orthorhombic AlCu6Sr in Immm, No. 71 | r²SCAN | quadrupole coupling size (Al): 6.39 MHz | highest NQR line (Al): 1.72 MHz
orthorhombic AlY2Sb in Amm2, No. 38 | r2SCAN+rVV10 | quadrupole coupling size (Sb): 100 MHz | highest NQR line (Sb): 29.5 MHz
orthorhombic NiY2As in Amm2, No. 38 | r²SCAN | quadrupole coupling size (As): 41.0 MHz | highest NQR line (As): 20.5 MHz
monoclinic MnNbOF5·4H2O in P21, No. 4 | r2SCAN+U+rVV10 | quadrupole coupling size (Nb): 97.0 MHz | highest NQR line (Nb): 16.1 MHz
orthorhombic WNbZr in Imma, No. 74 | r²SCAN | quadrupole coupling size (Nb): 29.8 MHz | highest NQR line (Nb): 4.80 MHz | field gradient Vzz (W): 9.94 ×10²¹ V/m² | field gradient's asymmetry (W): 0.83
La2Pd3CuGa4 in P-4m2 | r²SCAN | quadrupole coupling size (Cu): 7.57 MHz | highest NQR line (Cu): 3.79 MHz
tetragonal NiScAs2 in P4/nmm, No. 129 | r²SCAN | quadrupole coupling size (Ni): 12.0 MHz | highest NQR line (Ni): 5.98 MHz
rhombohedral InYBa3S6 in R-3c, No. 167 | r2SCAN+rVV10 | quadrupole coupling size (S): 7.61 MHz | highest NQR line (S): 3.84 MHz
rhombohedral InTi2C in R-3m, No. 166 | r²SCAN | quadrupole coupling size (In): 470 MHz | highest NQR line (In): 78.4 MHz | field gradient Vzz (C): 0.15 ×10²¹ V/m² | field gradient's asymmetry (C): 0.00
orthorhombic Sn2ZnNa2S6 in Fdd2, No. 43 | r2SCAN+rVV10 | quadrupole coupling size (Zn): 2.20 MHz | highest NQR line (Zn): 0.586 MHz | field gradient Vzz (Sn): 8.09 ×10²¹ V/m² | field gradient's asymmetry (Sn): 0.75
orthorhombic La2BaSe4 in Cmcm, No. 63 | r2SCAN+rVV10 | quadrupole coupling size (La): 31.3 MHz | highest NQR line (La): 6.53 MHz
hexagonal In3IrMg3 in P63/mmc, No. 194 | r²SCAN | quadrupole coupling size (In): 122 MHz | highest NQR line (In): 20.0 MHz